| formula | symmetry | method | remark | result |
|---|---|---|---|---|
| strontium molybdenum fluoride SrMoF6 | P312 | LDA | - | E_form -3.23 eV/atom |
| ordered Al0.5In0.5N | Pmn21 | PBEsol | - | Voigt–Reuss–Hill shear modulus 80.57 GPa; VRH-averaged elastic modulus E 207.5 GPa; Poisson's ratio from the Hill-averaged bulk and shear moduli 0.288; Vickers hardness HV from an empirical formula 12.17 GPa; polycrystalline longitudinal sound velocity 6.988 km/s |
| HgSiSe | Pmn21 | PBEsol | doubtful | crystal density 7.792 g/cm^3 |
| lead tin mercury telluride Pb2Sn2HgTe5 | Cm | r2SCANh | - | computed smallest direct gap 0.900 eV |